Simulation summary

Crystal & Symmetry & Case & Method & Work function [eV] \\
\hline
Ga2GeBi & I-42d & (110) surface, 8.5 Å film & HISS & 4.03 \\
(100)-oriented Cu$_3$Pd$_8$ surface & C2/m & 8.3 Å film & GGA-PBEsol & 5.05 \\